First-principles data

With rSCAN, we obtain for ordered Hf0.5Zr2.5N2 (space group Pm) (remark: doubtful: it includes the strain energy of another functional's geometry) a mixing energy relative to Hf3N2 and Zr3N2 in the R-3m structure of -0.434 meV/atom.

Calculations on the hafnium zirconium nitride HfZr2N2 (space group P2/m) with rSCAN (remark: doubtful: it includes the strain energy of another functional's geometry) yield a mixing energy relative to Hf3N2 and Zr3N2 in the R-3m structure of -1.916 meV/atom.